Simulation summary

[RPBE//rev-vdW-DF2] decomposition of adsorbed cyclo[C(CH2CH3)(SiH)CHCHCHCH] to surface-bound ethylcyclopentadienyl and SiH on the silicon-terminated (011) face of IrSi (lattice constants b < a < c) (remark: no saddle, as the path falls straight to the products): proposed-path barrier height above the adsorbed initial state = 0.38 eV
[RPBE//rev-vdW-DF2] *MoO(OH)Cl2 → *MoOCl2 + *OH on the Si-terminated (110) facet of Mo5Si3 (remark: a bond is so stretched that an adsorbate may be little more than its pieces; the barrier may be far too high, as the path may not begin at the reactant's lowest pose; no saddle, as the path falls straight to the products): proposed-path barrier height above the adsorbed initial state = 0.66 eV
[rev-vdW-DF2] CCHCCHC(ads) → CCHC(ads) + CHC(ads) on O-covered Ru(0001), initial O coverage 9.8 atoms nm⁻², 1.02 nm² cell (remark: this method missed its lab check on clean surfaces' barriers; the layer rearranges into a higher form than its reference, and a lower one may exist; no saddle was found on the path): proposed-path barrier height above the adsorbed initial state = 1.74 eV, ΔE from the separately adsorbed products to the top of the proposed path = 1.12 eV, ΔE_max of the proposed path (covered − clean surface, gas-phase reference) = 2.51 eV
[rev-vdW-DF2] surface reaction ZnI2_ads → ZnI_ads + I_ads on single-crystal Mo(110) (remark: this method missed its lab check; a bond is so stretched that an adsorbate may be little more than its pieces; the barrier may be far too high, as the path may not begin at the reactant's lowest pose; the path may not begin at the reactant's pose; no saddle, as the path falls straight to the products): proposed-path barrier height above the adsorbed initial state = 0.77 eV
[r2SCAN+rVV10//rev-vdW-DF2] transformation of surface-bound Ta(NH)Cl3 into surface-bound Ta(HCl)NCl2 on the nitrogen-terminated (10-11) face of epsilon-TaN (remark: the same calculation in rev-vdW-DF2 missed its lab check; no saddle, and the path may rise further): proposed-path barrier height above the adsorbed initial state = 1.98 eV
[RPBE//rev-vdW-DF2] reaction Sc(Me-amd)(Cp)* → Sc(Cp)* + Me-amd* on Al/Sc-terminated Al3Sc(111), Me-amd: N,N'-dimethylacetamidinate (remark: no saddle, and the path may rise further; the top lies below the separated reactants or products): proposed-path barrier height above the adsorbed initial state = 0.64 eV
[RPBE//rev-vdW-DF2] reaction Ti(N(CH3)2)2(NH)Cl* → Ti(N(CH3)2)2(HCl)N* on N/Ti-terminated TiN(100) (remark: probably too high; no saddle, and the path may rise further; the top lies below the separated reactants or products): proposed-path barrier height above the adsorbed initial state = 2.12 eV
[r2SCAN+rVV10//rev-vdW-DF2] the reaction SiH3OC(CH3)(CHC(CH3)(O))* → SiH2OC(CH3)(CHC(CH3)(O))* + H* on Ni(111) (remark: the same calculation in rev-vdW-DF2 missed its lab check; a lower, chelated state may have been missed; it probably has a faster way to split; no saddle was found on the path; further bonds break past the saddle): proposed-path barrier height above the adsorbed initial state = 0.01 eV
[RPBE//rev-vdW-DF2] surface reaction POF3_ads → PF2O_ads + F_ads on single-crystal Rh(111) (remark: no saddle, as the path falls straight to the products; the reactant is unbound in this method, so this means little): proposed-path barrier height above the adsorbed initial state = 0.15 eV
[RPBE//rev-vdW-DF2] fragmentation of surface-bound SiClN(C(CH3)(NCH(CH3)2))(CH(CH3)2) into the adsorbates N,N'-diisopropylacetamidinate and SiCl on the cobalt/silicon-terminated (110) face of CoSi2, iPr-amd: N,N'-diisopropylacetamidinate (remark: no saddle, as the path falls straight to the products): proposed-path barrier height above the adsorbed initial state = 0.26 eV
[r2SCAN+rVV10//rev-vdW-DF2] dissociation of adsorbed Al(CH3CH(CH2)CH3)(Cp) into adsorbed Al(Cp) and CH3CH(CH2)CH3 fragments on the Al/Ir-terminated IrAl(110) surface (remark: the same calculation in rev-vdW-DF2 missed its lab check; no saddle, as the path falls straight to the products): proposed-path barrier height above the adsorbed initial state = 1.39 eV
[optB88-vdW//rev-vdW-DF2] dissociation step cyclo[CH(SiH2)CHCHCHCH]_ads → Cp_ads + SiH2_ads on a δ-Ni2Si(100) slab terminated by Ni (bulk cell axes b < a < c) (remark: the same calculation in rev-vdW-DF2 missed its lab check; no saddle, as the path falls straight to the products): proposed-path barrier height above the adsorbed initial state = 0.59 eV
[optB88-vdW//rev-vdW-DF2] reaction IrCp(CO)* → Ir(CO)* + (Cp)* on Ir(211) (remark: the same calculation in rev-vdW-DF2 missed its lab check; no saddle, as the path falls straight to the products): proposed-path barrier height above the adsorbed initial state = 0.36 eV
[r2SCAN+rVV10//rev-vdW-DF2] the reaction W(CH3C(CH2)(CH3)N)((CH3)3CN)(N(CH3)2)2* → W((CH3)3CN)(N(CH3)2)2* + CH3C(CH2)(CH3)N* on W(110) (remark: the same calculation in rev-vdW-DF2 missed its lab check; no saddle, as the path falls straight to the products): proposed-path barrier height above the adsorbed initial state = 0.19 eV
[RPBE//rev-vdW-DF2] Al(Me-amd)Cl* → AlCl* + Me-amd* on the Al/Ni-terminated NiAl(110) surface, Me-amd: N,N'-dimethylacetamidinate (remark: no saddle was found on the path): proposed-path barrier height above the adsorbed initial state = 0.82 eV
[optB88-vdW//rev-vdW-DF2] the reaction SiHI* → SiI* + H* on Si-terminated hexagonal MoSi2(10-11) (remark: the same calculation in rev-vdW-DF2 missed its lab check; the surface itself rearranges; no saddle was found on the path): proposed-path barrier height above the adsorbed initial state = 0.24 eV
[optB88-vdW//rev-vdW-DF2] the reaction Al(C2H5)Cl* → Al(C2H5)* + Cl* on Al-terminated Al3Ta(110) (remark: the same calculation in rev-vdW-DF2 missed its lab check; no saddle was found on the path; the top lies below the separated reactants or products): proposed-path barrier height above the adsorbed initial state = 0.38 eV
[RPBE//rev-vdW-DF2] reaction Co(tmeda)(C2H5)Cl* → Co(tmeda)Cl* + C2H5* on Al/Co-terminated CoAl(110), tmeda: tetramethylethylenediamine (remark: the program warned about an electronic state; a lower path, on which other bonds change too, may exist; no saddle, as the path falls straight to the products): proposed-path barrier height above the adsorbed initial state = 0.12 eV
[r2SCAN+rVV10//rev-vdW-DF2] reaction AlCpCl* → AlCl* + (Cp)* on Al-terminated θ-CuAl2(001) (remark: the same calculation in rev-vdW-DF2 missed its lab check; no saddle was found on the path): proposed-path barrier height above the adsorbed initial state = 0.22 eV
[RPBE//rev-vdW-DF2] SiBr3(ads) → SiBr2(ads) + Br(ads) on Si-terminated NbSi2(10-12) (remark: no saddle was found on the path): proposed-path barrier height above the adsorbed initial state = 0.14 eV
[rev-vdW-DF2] reaction Ru(acac)* → Ru* + acac* on Al-terminated RuAl(100), acac: acetylacetonate (remark: this method missed its lab check; no saddle, and the path may rise further; the top lies below the separated reactants or products): proposed-path barrier height above the adsorbed initial state = 0.27 eV
[rev-vdW-DF2] reaction Co(acac)3* → Co(acac)2* + acac* on Co/Si-terminated CoSi(100), acac: acetylacetonate (remark: this method missed its lab check; no saddle, and the path may rise further): proposed-path barrier height above the adsorbed initial state = 0.87 eV, E_a,app along the proposed path (gas-phase reactant as reference) = -1.29 eV
[rev-vdW-DF2] *SiICH2CHCH2 → *CH2CHCH2 + *SiI on the Si-terminated (111) facet of NiSi2 (remark: this method missed its lab check; no saddle, as the path falls straight to the products): proposed-path barrier height above the adsorbed initial state = 0.67 eV
[r2SCAN+rVV10//rev-vdW-DF2] the reaction Al(CH3CH(CH2)CH3)F2* → AlF2* + CH3CH(CH2)CH3* on Al-terminated Al3Ti(110) (remark: the same calculation in rev-vdW-DF2 missed its lab check; an earlier saddle may be higher; no saddle was found on the path; the top lies below the separated reactants or products): proposed-path barrier height above the adsorbed initial state = 0.51 eV, E_a,app along the proposed path (gas-phase reactant as reference) = -1.71 eV
[r2SCAN+rVV10//rev-vdW-DF2] SiClF2* -> SiF2* + Cl* on RhSi(011) with the MnP structure, Si-terminated, in the b < a < c setting (remark: the same calculation in rev-vdW-DF2 missed its lab check; no saddle was found on the path): proposed-path barrier height above the adsorbed initial state = 0.01 eV
[RPBE//rev-vdW-DF2] the reaction MoOCl* → MoCl* + O* on Si-terminated Mo3Si(110) (remark: no saddle was found on the path): proposed-path barrier height above the adsorbed initial state = 0.85 eV